DFT results

Formula; Symmetry; Case; Functional; Formation energy per atom [eV/atom]
CuAu-type In0.5Ga0.5As; -; -; r²SCAN+rVV10; -0.38
Ca2Sc3Ge4; Pnma, orthorhombic; -; DFT-r2SCAN; -0.89
Ta2Mn2SiP; Pmc21, orthorhombic; -; r²SCAN+rVV10; -0.72
Ni2PtRhO8; P2/m, monoclinic; -; DFT-r2SCAN; -0.80
LuAgCu3In3Si4S16; P-4, tetragonal; -; DFT-r2SCAN; -0.79
PbTi7Si16O48; P2, monoclinic; -; r²SCANh; -3.03
Hf3Os2Bi; P4/mmm; -; DFT-r2SCAN; -0.46
FeNiSi; Pnma, orthorhombic; nonmagnetic calculation; DFT-r2SCAN; -0.17